Crystal & Case & Method & Remark & Result \\
\hline
a-InGaZnO$_4$ & In atom (bonded to 5 O; 3.67 Å from the defect) at an O vacancy holding one H (charge -1; as H on metal; the missing O was bonded to 2 Ga and 1 Zn; nearest metals Zn at 1.6 Å, Ga at 1.8 Å, Ga at 1.9 Å, Zn at 3.2 Å and In at 3.3 Å) & HSE06 on r2SCAN geometries & such values missed their lab check, which had only other elements; a learned potential made the glass; it may ionize in a larger cell; metals trap two of the electrons, and in HSE06 such forms are almost never as stable as charge +1 & ¹¹⁵In quadrupolar coupling constant C_Q 206 MHz \\
amorphous In-Zn oxide (In:Zn = 2:1) & In atom (bonded to 4 O; 3.27 Å from the defect) at an O vacancy (charge +2; the missing O was bonded to 3 In; nearest metals In at 2.2 Å, In at 2.4 Å, In at 2.6 Å, In at 3.2 Å and Zn at 3.3 Å) & LAK on r2SCAN geometries & such values missed their lab check, which had only other elements; a learned potential made the glass & ¹¹⁵In quadrupolar coupling constant C_Q -233 MHz \\
a-InGaZnO (In:Ga:Zn = 2:1:1) & In atom (bonded to 6 O; 3.25 Å from the defect) at interstitial H (charge -1; as H on metal; nearest metals In at 1.8 Å, Zn at 2.0 Å, In at 2.8 Å, In at 2.9 Å and Ga at 2.9 Å) & LAK on r2SCAN geometries & such values missed their lab check, which had only other elements; a learned potential made the glass; usually not the lowest form at this charge & ¹¹⁵In quadrupolar coupling constant C_Q 107 MHz \\
a-InGaZnO (In:Ga:Zn = 10:1:1) & In atom (bonded to 5 O; 3.08 Å from the defect) at interstitial H (charge -1; as a hydroxyl; nearest metals Ga at 2.4 Å, In at 2.8 Å, In at 3.0 Å, In at 3.1 Å and In at 3.1 Å) & DFT (r2SCAN) & such values missed their lab check, which had only other elements; a learned potential made the glass; metals trap two of the electrons, and in HSE06 such forms are almost never as stable as charge +1; includes a lasting rearrangement of the glass & ¹¹⁵In quadrupolar coupling constant C_Q 139 MHz; EFG asymmetry parameter η 0.60 \\
amorphous In-Ga-Zn oxide (In:Ga:Zn = 1:1:2) & In atom (bonded to 5 O; 3.28 Å from the defect) at interstitial H (charge -1; as H on metal; nearest metals Zn at 1.7 Å, Ga at 1.7 Å, Zn at 2.9 Å, Zn at 3.0 Å and In at 3.3 Å) & DFT (r2SCAN) & such values missed their lab check, which had only other elements; a learned potential made the glass; usually not the lowest form at this charge; includes a lasting rearrangement of the glass & ¹¹⁵In quadrupolar coupling constant C_Q -95 MHz; EFG asymmetry parameter η 0.85 \\
amorphous In-Ga oxide (In:Ga = 2:1) & In atom (bonded to 5 O; 3.15 Å from the defect) at an O vacancy holding two H (charge +2; as one H on metal and a hydroxyl; the missing O was bonded to 3 In and 1 Ga; nearest metals In at 2.1 Å, Ga at 2.1 Å, In at 2.4 Å, In at 2.6 Å and In at 3.3 Å) & LAK on r2SCAN geometries & such values missed their lab check, which had only other elements; a learned potential made the glass & ¹¹⁵In quadrupolar coupling constant C_Q 230 MHz \\
a-InGaZnO (In:Ga:Zn = 4:2:3) & In atom (bonded to 5 O; 3.82 Å from the defect) at an O vacancy holding one H (charge -1; as H on metal; the missing O was bonded to 2 In and 2 Zn; nearest metals Zn at 1.8 Å, Zn at 1.9 Å, In at 2.1 Å, In at 2.5 Å and Zn at 3.6 Å) & DFT (r2SCAN) & such values missed their lab check, which had only other elements; a learned potential made the glass; it may ionize in a larger cell; metals trap two of the electrons, and in HSE06 such forms are almost never as stable as charge +1 & ¹¹⁵In quadrupolar coupling constant C_Q 221 MHz; EFG asymmetry parameter η 0.45 \\
amorphous In-Zn oxide (In:Zn = 1:3) & In atom (bonded to 6 O; 3.59 Å from the defect) at an O vacancy holding two H (charge +2; as one H on metal and a hydroxyl; the missing O was bonded to 1 In and 3 Zn; nearest metals Zn at 2.0 Å, Zn at 2.3 Å, Zn at 2.4 Å, In at 2.4 Å and Zn at 3.2 Å) & HSE06 on r2SCAN geometries & such values missed their lab check, which had only other elements; a learned potential made the glass; the sign means little, as η is near 1 & ¹¹⁵In quadrupolar coupling constant C_Q -113 MHz \\
a-InGaZnO (In:Ga:Zn = 5:1:6) & In atom (bonded to 5 O; to 6 O without the defect; 3.25 Å from the defect) at interstitial H (charge -1; as H on metal; nearest metals In at 1.9 Å, In at 1.9 Å, In at 2.8 Å, Zn at 3.0 Å and Zn at 3.2 Å) & HSE06 on r2SCAN geometries & such values missed their lab check, which had only other elements; a learned potential made the glass; usually not the lowest form at this charge & ¹¹⁵In quadrupolar coupling constant C_Q -363 MHz \\
a-InGaZnO (In:Ga:Zn = 5:1:3) & In atom (neighbours O at 2.05, 2.12 and 2.16 Å; H at 1.71 and 2.39 Å; nearest metal Zn at 2.99 Å; 1.71 Å from the defect) at an O vacancy holding two H (charge 0; as two H on metals; the missing O was bonded to 3 In and 1 Ga; nearest metals Ga at 1.9 Å, In at 2.3 Å, In at 2.3 Å, In at 2.4 Å and In at 3.5 Å) & DFT (r2SCAN) & such values missed their lab check, which had only other elements; a learned potential made the glass & ¹¹⁵In quadrupolar coupling constant C_Q -441 MHz; EFG asymmetry parameter η 0.65 \\
a-InGaO (In:Ga = 3:1) & In atom (bonded to 6 O at 2.10 to 2.44 Å), melt-quench model no. 4, without defects & HSE06 on r2SCAN geometries & such values missed their lab check, which had only other elements; a learned potential made the glass & ¹¹⁵In quadrupolar coupling constant C_Q -130 MHz \\
a-In$_2$O$_3$ & In atom (bonded to 6 O; to 5 O without the defect; 3.29 Å from the defect) at interstitial H (charge -1; as a hydroxyl; nearest metals In at 2.6 Å, In at 2.7 Å, In at 2.7 Å, In at 2.8 Å and In at 2.9 Å) & HSE06 on r2SCAN geometries & such values missed their lab check, which had only other elements; a learned potential made the glass; it may ionize in a larger cell; metals trap two of the electrons, and in HSE06 such forms are almost never as stable as charge +1 & ¹¹⁵In quadrupolar coupling constant C_Q -80 MHz \\
a-InGaZnO (In:Ga:Zn = 3:2:1) & In atom (bonded to 5 O at 2.07 to 2.19 Å), melt-quench model no. 1, without defects & LAK on r2SCAN geometries & such values missed their lab check, which had only other elements; a learned potential made the glass & ¹¹⁵In quadrupolar coupling constant C_Q 191 MHz \\
a-InZnO (In:Zn = 1:1) & In atom (bonded to 5 O at 2.10 to 2.21 Å), melt-quench model no. 3, without defects & LAK on r2SCAN geometries & such values missed their lab check, which had only other elements; a learned potential made the glass & ¹¹⁵In quadrupolar coupling constant C_Q -97 MHz \\
a-InGaZnO (In:Ga:Zn = 2:2:1) & In atom (bonded to 5 O at 2.06 to 2.21 Å), melt-quench model no. 6, without defects & r2SCAN with semicore states & such values missed their lab check, which had only other elements; a learned potential made the glass; the sign means little, as η is near 1 & ¹¹⁵In quadrupolar coupling constant C_Q 229 MHz \\
a-InGaZnO (In:Ga:Zn = 2:3:1) & In atom (bonded to 6 O; to 5 O without the defect; 3.76 Å from the defect) at interstitial H (charge -1; as H on metal; nearest metals Ga at 1.5 Å, Ga at 1.9 Å, Ga at 3.1 Å, Ga at 3.6 Å and In at 3.8 Å) & LAK on r2SCAN geometries & such values missed their lab check, which had only other elements; a learned potential made the glass; usually not the lowest form at this charge; includes a lasting rearrangement of the glass & ¹¹⁵In quadrupolar coupling constant C_Q -268 MHz \\
a-InGaZnO (In:Ga:Zn = 1:3:2) & In atom (bonded to 5 O at 2.05 to 2.32 Å), melt-quench model no. 5, without defects & LAK on r2SCAN geometries & such values missed their lab check, which had only other elements; a learned potential made the glass & ¹¹⁵In quadrupolar coupling constant C_Q 251 MHz \\
a-InZnO (In:Zn = 1:2) & In atom (bonded to 6 O at 2.11 to 2.19 Å), melt-quench model no. 1, without defects & LAK on r2SCAN geometries & such values missed their lab check, which had only other elements; a learned potential made the glass; the sign means little, as η is near 1 & ¹¹⁵In quadrupolar coupling constant C_Q 47 MHz \\
amorphous In-Ga-Zn oxide (In:Ga:Zn = 3:1:2) & In atom (bonded to 5 O; 3.70 Å from the defect) at an O vacancy holding one H (charge +1; as H on metal; the missing O was bonded to 1 In, 1 Ga and 2 Zn; nearest metals Zn at 2.0 Å, Zn at 2.0 Å, In at 2.5 Å, Ga at 2.9 Å and Ga at 3.2 Å) & HSE06 on r2SCAN geometries & such values missed their lab check, which had only other elements; a learned potential made the glass & ¹¹⁵In quadrupolar coupling constant C_Q 235 MHz \\
a-InGaZnO (In:Ga:Zn = 1:2:1) & In atom (bonded to 6 O at 2.10 to 2.42 Å), melt-quench model no. 3, without defects & r2SCAN with semicore states & such values missed their lab check, which had only other elements; a learned potential made the glass; the sign means little, as η is near 1 & ¹¹⁵In quadrupolar coupling constant C_Q -108 MHz \\
a-InGaZnO (In:Ga:Zn = 2:1:2) & In atom (bonded to 4 O; 2.44 Å from the defect) at interstitial H (charge +1; as a hydroxyl; nearest metals Ga at 2.4 Å, In at 2.4 Å, In at 2.7 Å, Zn at 2.8 Å and Zn at 3.0 Å) & LAK on r2SCAN geometries & such values missed their lab check, which had only other elements; a learned potential made the glass & ¹¹⁵In quadrupolar coupling constant C_Q 306 MHz \\
amorphous In-Ga-Zn oxide (In:Ga:Zn = 2:1:3) & In atom (bonded to 5 O at 2.05 to 2.35 Å) (the higher in coupling of 2 such), defect-free, quenched sample 2 & DFT (r2SCAN) & such values missed their lab check, which had only other elements; a learned potential made the glass & ¹¹⁵In quadrupolar coupling constant C_Q 279 MHz; EFG asymmetry parameter η 0.74 \\
a-InGaZnO (In:Ga:Zn = 1:1:4) & In atom (bonded to 5 O; 3.19 Å from the defect) at an O vacancy holding two H (charge +2; as one H on metal and a hydroxyl; the missing O was bonded to 1 Ga and 2 Zn; nearest metals Ga at 1.8 Å, Zn at 1.9 Å, Zn at 2.9 Å, Ga at 3.3 Å and Zn at 3.4 Å) & LAK on r2SCAN geometries & such values missed their lab check, which had only other elements; a learned potential made the glass & ¹¹⁵In quadrupolar coupling constant C_Q -242 MHz \\
a-InGaO (In:Ga = 1:2) & In atom (bonded to 5 O; 3.86 Å from the defect) at an O vacancy holding two H (charge +2; as one H on metal and a hydroxyl; the missing O was bonded to 4 Ga; nearest metals Ga at 1.8 Å, Ga at 2.0 Å, Ga at 2.2 Å, Ga at 2.2 Å and Ga at 3.3 Å) & LAK on r2SCAN geometries & such values missed their lab check, which had only other elements; a learned potential made the glass & ¹¹⁵In quadrupolar coupling constant C_Q -231 MHz \\
a-InGaZnO (In:Ga:Zn = 4:1:1) & In atom (bonded to 5 O; 3.70 Å from the defect) at interstitial H (charge -1; as a hydroxyl; nearest metals Ga at 2.5 Å, Zn at 2.7 Å, In at 2.7 Å, Zn at 3.1 Å and In at 3.2 Å) & HSE06 on r2SCAN geometries & such values missed their lab check, which had only other elements; a learned potential made the glass; it may ionize in a larger cell; metals trap two of the electrons, and in HSE06 such forms are almost never as stable as charge +1 & ¹¹⁵In quadrupolar coupling constant C_Q 88 MHz \\